DFT results

According to r2SCAN, Au₂GaSn₈ [C2/m] has a colour CIELAB (L*) of 91, a colour CIELAB (a*) of 1, a colour CIELAB (b*) of 3 and a colour CIELAB (C*) of 3.
At the r2SCAN level, CuSb₂Zn [Amm2] shows a colour CIELAB (L*) of 83, a colour CIELAB (a*) of -1, a colour CIELAB (b*) of 10 and a colour CIELAB (C*) of 10.
According to r2SCAN, Al₂CoSc [Cmcm] has a colour CIELAB (L*) of 79, a colour CIELAB (a*) of -2, a colour CIELAB (b*) of -1 and a colour CIELAB (C*) of 2.
According to r2SCAN, Sc6PtSn2 [P-62m] has a colour CIELAB (L*) of 70, a colour CIELAB (a*) of -1, a colour CIELAB (b*) of 2 and a colour CIELAB (C*) of 2.
At the r2SCAN level, Ba2Pd3ZnGe4 [P-4m2] shows a colour CIELAB (L*) of 80, a colour CIELAB (a*) of -3, a colour CIELAB (b*) of 14 and a colour CIELAB (C*) of 15.
According to r2SCAN, Hf₃NPt [Cmcm] has a colour CIELAB (L*) of 76, a colour CIELAB (a*) of 0.00, a colour CIELAB (b*) of 4 and a colour CIELAB (C*) of 4.
At the r2SCAN level, CuPd₄YZn₂ [R3̄m] shows a colour CIELAB (L*) of 79, a colour CIELAB (a*) of 2, a colour CIELAB (b*) of 4 and a colour CIELAB (C*) of 5.
At the r2SCAN level, FeMnRuV [F4̄3m] shows a colour CIELAB (L*) of 84, a colour CIELAB (a*) of -2, a colour CIELAB (b*) of 0.00 and a colour CIELAB (C*) of 2.
According to r2SCAN, Mg2Pt4In3 [Cmce] has a colour CIELAB (L*) of 82, a colour CIELAB (a*) of 1, a colour CIELAB (b*) of 8 and a colour CIELAB (C*) of 8.
At the r2SCAN level, Rh6Ga2B [Fm-3m] shows a colour CIELAB (L*) of 84, a colour CIELAB (a*) of -1, a colour CIELAB (b*) of 4 and a colour CIELAB (C*) of 4.
According to r2SCAN, BaCa2MgAg4 [R-3m] has a colour CIELAB (L*) of 90, a colour CIELAB (a*) of -6, a colour CIELAB (b*) of 1 and a colour CIELAB (C*) of 6.
At the r2SCAN level, Fe₃Ge₂Sn [P6/mmm] shows a colour CIELAB (L*) of 76, a colour CIELAB (a*) of 1, a colour CIELAB (b*) of 1 and a colour CIELAB (C*) of 1.
At the r2SCAN level, LaPt₂Sb₂ [P4/nmm] shows a colour CIELAB (L*) of 76, a colour CIELAB (a*) of -2, a colour CIELAB (b*) of 3 and a colour CIELAB (C*) of 4.
According to r2SCAN, La2Pd4ZnSn3 [P-4m2] has a colour CIELAB (L*) of 77, a colour CIELAB (a*) of -5, a colour CIELAB (b*) of 17 and a colour CIELAB (C*) of 18.
At the r2SCAN level, AlCa₂P₂Rh₅ [P4/mbm] shows a colour CIELAB (L*) of 77, a colour CIELAB (a*) of -4, a colour CIELAB (b*) of 5 and a colour CIELAB (C*) of 6.
According to r2SCAN, Cr3Rh3Ir2 [Immm] has a colour CIELAB (L*) of 84, a colour CIELAB (a*) of 2, a colour CIELAB (b*) of 0.00 and a colour CIELAB (C*) of 2.
According to r2SCAN, Fe₂GaNi₉ [P4/mmm] has a colour CIELAB (L*) of 86, a colour CIELAB (a*) of -1, a colour CIELAB (b*) of 4 and a colour CIELAB (C*) of 4.
At the r2SCAN level, Ba₄Pd₃Si [Pmm2] shows a colour CIELAB (L*) of 71, a colour CIELAB (a*) of 0.00, a colour CIELAB (b*) of 2 and a colour CIELAB (C*) of 2.
At the r2SCAN level, Eu₂Ga₃Ir [P6₃/mmc] shows a colour CIELAB (L*) of 76, a colour CIELAB (a*) of -2, a colour CIELAB (b*) of 4 and a colour CIELAB (C*) of 4.
According to r2SCAN, RuPd4Al5 [P4/mmm] has a colour CIELAB (L*) of 78, a colour CIELAB (a*) of 4, a colour CIELAB (b*) of 26 and a colour CIELAB (C*) of 26.
According to r2SCAN, Ag₆BaZn₂ [P4/mmm] has a colour CIELAB (L*) of 92, a colour CIELAB (a*) of -1, a colour CIELAB (b*) of 3 and a colour CIELAB (C*) of 3.
According to r2SCAN, Ba2AgAu2 [Immm] has a colour CIELAB (L*) of 78, a colour CIELAB (a*) of 0.00, a colour CIELAB (b*) of 7 and a colour CIELAB (C*) of 7.
According to r2SCAN, HfN₄Ta₂ [Cmcm] has a colour CIELAB (L*) of 63, a colour CIELAB (a*) of 5, a colour CIELAB (b*) of 14 and a colour CIELAB (C*) of 15.
According to r2SCAN, CuLa₂Si₃ [Fmmm] has a colour CIELAB (L*) of 73, a colour CIELAB (a*) of 3, a colour CIELAB (b*) of 2 and a colour CIELAB (C*) of 3.